thermal ALD of Mo on Mo(110) from Mo(PhEt)2, then O2, then H2, doses: 10 Pa for 2 s then 100 Pa for 10 s then 100 Pa for 10 s, with 5 s purges, PhEt: ethylbenzene; a mean-field microkinetic model on rev-vdW-DF2 (worse than guessing on published processes) (remark: this model missed its lab check; the model has no sink for the precursor's carbon, so any that stays limits growth; saturation is unsure, as dense layers rebuild the surface; by-products leave only because the model's crowding weakens their binding; self-limited growth, with solid MoO2 favoured); net Mo growth per cycle (300 °C) 1.1 atoms/nm²